Calculated properties

Q: What does MACE-MPA-0 (machine-learned potential) give for GdCuO2 (P63/mmc) (-3% biaxial strain parallel to (0001), zero out-of-plane strain) (remark: without LO-TO splitting)?
A: The top zone-centre optical mode is 738 1/cm.

Q: What does DFT-PBEsol give for RuPt2RhAl2 (P-4m2) (remark: without LO-TO splitting)?
A: The top zone-centre optical mode is 387 1/cm.

Q: What does DFT-PBEsol give for ZrPd5 (Cmmm) (remark: without LO-TO splitting)?
A: The top zone-centre optical mode is 205 1/cm.

Q: What does DFT (LDA) give for TiRhP (F-43m) (remark: without LO-TO splitting)?
A: The top zone-centre optical mode is 294 1/cm.

Task: estimate the DFT (LDA) result for L12 MnNi3 (Pm-3m) (uniaxially strained by +2% along [001]) (remark: without LO-TO splitting).
Answer: top zone-centre optical mode 306 1/cm

Q: What does DFT-PBEsol give for K2AcScSe4 (P2/m) (remark: without LO-TO splitting)?
A: The top zone-centre optical mode is 218 1/cm.

Task: estimate the PET-MAD-S 1.6 (machine-learned potential) result for TiTaCu2 (P2/m) (remark: without LO-TO splitting).
Answer: top zone-centre optical mode 241 1/cm

Task: estimate the DFT-HSE06 result for TaRh7 (Fm-3m) (remark: without LO-TO splitting).
Answer: top zone-centre optical mode 261 1/cm

Q: What does DFT-r2SCAN give for CaGa2As2O7 (R32) (remark: without LO-TO splitting)?
A: The top zone-centre optical mode is 951 1/cm.

Q: What does PET-MAD-S 1.6 (machine-learned potential) give for Ca3Cd2Al (P4/mmm) (remark: without LO-TO splitting)?
A: The top zone-centre optical mode is 212 1/cm.

Task: estimate the PET-OMat-S+D3(BJ) (machine-learned potential) result for SbNS2F6 (C2/m) (remark: without LO-TO splitting).
Answer: top zone-centre optical mode 1504 1/cm

Task: estimate the DFT-r2SCAN result for CsSrCO3F (P-6m2) (remark: without LO-TO splitting).
Answer: top zone-centre optical mode 1445 1/cm

Task: estimate the DFT-HSE06 result for CaRh3SiGe (P-6m2) (remark: without LO-TO splitting).
Answer: top zone-centre optical mode 400 1/cm

Task: estimate the DFT-r2SCAN result for MgCd5Te6 (P3m1) (remark: without LO-TO splitting).
Answer: top zone-centre optical mode 262 1/cm

Task: estimate the DFT-PBEsol result for FeAu5 (Cmmm) (remark: without LO-TO splitting).
Answer: top zone-centre optical mode 169 1/cm

Q: What does MACE-MPA-0 (machine-learned potential) give for Hf3Cu2 (I4/mmm) (under 4 GPa pressure) (remark: without LO-TO splitting)?
A: The top zone-centre optical mode is 166 1/cm.

Q: What does AM05 give for BaZnOSe (Cmcm) (remark: without LO-TO splitting)?
A: The top zone-centre optical mode is 611 1/cm.

Q: What does SevenNet-0 (machine-learned potential) give for PrNiSi (P4/nmm) (remark: without LO-TO splitting)?
A: The top zone-centre optical mode is 304 1/cm.

Task: estimate the SevenNet-l3i5 (machine-learned potential) result for TaInF6 (Fm-3m) (remark: without LO-TO splitting).
Answer: top zone-centre optical mode 647 1/cm

Task: estimate the DFT-PBEsol result for Ba2Bi3 (Immm) (remark: without LO-TO splitting).
Answer: top zone-centre optical mode 109 1/cm

Task: estimate the DFT-HSE06 result for Pd2AuIn (P4/mmm) (remark: without LO-TO splitting).
Answer: top zone-centre optical mode 179 1/cm

Q: What does DFT-PBEsol give for InGa2Sn (P4/mmm) (remark: without LO-TO splitting)?
A: The top zone-centre optical mode is 133 1/cm.

Q: What does DFT-r2SCAN give for Mg4Hg3S6Se (R3m) (at 1 GPa) (remark: without LO-TO splitting)?
A: The top zone-centre optical mode is 400 1/cm.

Task: estimate the BEEF-vdW result for MgScNO (Pmma) (remark: without LO-TO splitting).
Answer: top zone-centre optical mode 572 1/cm